[HSE06 hybrid DFT] Fe3 Si1 in Fm-3m, no. 225, -2.4% [001] uniaxial strain: magnetic moment = 2.04 Bohr magnetons per atom [experimental value: unstrained Fe3 Si1 (D0_3 (AlFe3 type), Fm-3m): saturation moment per atom 1.21 μB (6.5 K)]
[HSE06+D3(BJ)] C28H30O2S2 in P-1, at 3 GPa (remark: doubtful: the cell isn't fully relaxed; without LO-TO splitting): highest Γ-point phonon frequency = 3261 cm⁻¹
[LAK] Ni2 Si2 Ti1 W1 in P21/m, no. 11, at 10 gigapascals: average DOS within approximately ±0.4 eV of the Fermi level = 0.563 states/eV per atom
[r2SCAN meta-GGA] Fe1 O6 Pb2 Ta1 in Pmm2, no. 25 (remark: not the ground state): magnetic moment = 0.50 Bohr magnetons per atom
[DFT (PBEsol)] Ag2CuAu9 in C2/m, +1.5% biaxial strain in the (100) plane: V/N = 16.7 Å³/atom
[PET-OMat-S (machine-learned potential)] ordered Mg0.5Zn0.5S0.75Te0.25 in R3m, no. 160: formation energy from the elements = -0.90 eV per atom
[rev-vdW-DF2] 1T-HfTe2, sheared by +2.4% between the [11-20] and [0001] axes: average DOS within approximately ±0.2 eV of the Fermi level = 0.293 states/eV per atom, ⟨v_F⟩ = 4.584 10⁵ m/s, strain energy per atom = 0.900 meV per atom, shear stress = 0.406 GPa
[PET-OMat-S (machine-learned potential)] La1 Y4 in R-3m, no. 166: formation energy from the elements = 0.02 eV per atom
[SCAN] BaRhIrSi2 in I-4m2: average DOS within approximately ±0.2 eV of the Fermi level = 0.229 states/eV per atom
[DFT (PBEsol)] Co3 Ni1 Si4 Ta2 in P-4m2, no. 115: VRH-averaged elastic modulus E = 272.5 GPa, c11 = 332.7 GPa, c12 = 167.9 GPa, c13 = 167.8 GPa, c33 = 373.3 GPa, c44 = 100.2 GPa
[HSE06 hybrid DFT] Ag1 Al1 Sc4 Se8 in P-42m, no. 111: calculated lowest direct band-gap energy E_dir = 2.575 eV, hole eff. mass (directional harmonic avg.) = 1.125 m_e
[r2SCAN meta-GGA] A15 Mo3Al in Pm-3n, +2% uniaxial strain along [111]: a-axis length = 4.965 Å, mass density = 8.548 g/cm³, mean nearest-neighbour (NN) spacing = 2.551 Å, distance from aluminum to the closest atom in its first coordination shell = 2.759 Å, largest Al–ligand distance in the first coordination shell = 2.792 Å, mean transverse normal strain = -0.573 % [experimental value: unstrained Mo3Al (cP8, Pm-3n): a = 4.96 Å; unstrained Mo3Al (Pm-3n): density 8.2 g/cm³]
[DFT-LDA] Ca3 Ir1 O6 in Fm-3m, no. 225: magnetic moment = 0.00 Bohr magnetons per atom
[r2SCAN50] Ag2 Cl6 K1 P1 in R3, no. 146, biaxially strained by +3% in the (0001) plane: calculated lowest direct band-gap energy E_dir = 6.839 eV
[HSE06@PBE] ordered In0.5Al0.5P0.5As0.5 in Pmm2, no. 25, at 6 gigapascals: calculated lowest direct band-gap energy E_dir = 2.161 eV
[PBEsol0] Ga1 N6 Sc5 in P4/mmm, no. 123, using the Sc5InN6 cell parameters: calculated band-gap energy = 1.82 eV
[MACE-MPA-0 (machine-learned potential)] In1 P1 Sc2 in R-3m, no. 166 (remark: without LO-TO splitting): highest Γ-point phonon frequency = 337 cm⁻¹
[PET-OMat-S (machine-learned potential)] Cr1 Mn1 P2 in P63/mmc, no. 194, using the MnWP2 cell parameters: polycrystalline shear modulus in the Voigt-Reuss-Hill approximation = 62.69 GPa, VRH-averaged elastic modulus E = 118.7 GPa, c11 = 84.21 GPa, c12 = -16.57 GPa, c13 = 26.02 GPa, c33 = 105.9 GPa
[CHGNet 0.3.0 (machine-learned potential)] Hf1 Ir2 Sc1 in P42/mmc, no. 131, [100] axis strained by +3.6%, remaining dimensions unchanged: strain energy per atom = 12.26 meV per atom, uniaxial stress (+ tensile, − compressive) = 6.473 GPa
[optB88-vdW] Co1 Mn1 in Pnma, no. 62 (remark: doubtful: it includes the strain energy of another functional's geometry): formation energy from the elements = -0.04 eV per atom
[DFT (PBEsol)] As1 Ba1 Pd2 Sb1 in I4/mmm, no. 139, sheared by +2.25% between the [001] and [110] axes: average DOS within approximately ±0.2 eV of the Fermi level = 0.462 states/eV per atom, strain energy per atom = 1.575 meV per atom, shear stress = 1.004 GPa
[DFT (PBEsol)] Ag4 Mn1 Pd3 in Immm, no. 71: magnetic moment = 0.57 Bohr magnetons per atom
[r2SCAN meta-GGA] Cl6 Cu1 Mn1 Tl2 in C2/m, no. 12, magnetic configuration: parallel: magnetic moment = 0.40 Bohr magnetons per atom
[AM05] Pb1 S3 Sn1 in P4/mbm, no. 127: V/N = 23.9 Å³/atom